{"compound": "CaY6ThC10", "space_group": "P2/m", "method": "r2SCAN", "K_0 [GPa]": 99}